Calculated properties

TiAu4Al3 in P4/mmm by PET-OMat-S (machine-learned potential) -> average volume per atom 16.7 Å^3/atom
Zr2PdCu3In2 in P-4m2 by PBEsol -> average volume per atom 16.4 Å^3/atom
Lu2TiNbGe2 in P-4m2 by PET-OMat-S (machine-learned potential) -> average volume per atom 20.2 Å^3/atom
MgCd2HgSe4 in I-42m by LDA -> average volume per atom 27.0 Å^3/atom
Cs4Na2Li2TeSe3 in Fmm2, 6 GPa by WC -> average volume per atom 26.7 Å^3/atom
SrPdAuGe2 in F222 by LDA -> average volume per atom 19.7 Å^3/atom
SrZn2GaSi in I4mm, +1.6% uniaxial strain along [100] by HSE06 -> average volume per atom 20.1 Å^3/atom
AsS2 in C2/m by rVV10 -> average volume per atom 23.2 Å^3/atom
GeSi5 in Imm2 by GFN1-xTB (tight binding) -> average volume per atom 22.4 Å^3/atom
RbPdO6Br in P312 by LDA -> average volume per atom 14.6 Å^3/atom
Ru3Ir in P63/mmc by OFR2 -> average volume per atom 13.6 Å^3/atom
HfRu2P2 in I4/mmm by MS-PBEl -> average volume per atom 14.4 Å^3/atom
Sr4CoAu in P4/mmm by PBEsol -> average volume per atom 32.8 Å^3/atom
FePt2Cd in P4/mmm by HISS -> average volume per atom 15.8 Å^3/atom
VRu2Zn in Fm-3m, 10 GPa by HISS+SOC -> average volume per atom 12.5 Å^3/atom
NbZr4Zn3 in P4/mmm by r2SCAN-L -> average volume per atom 19.0 Å^3/atom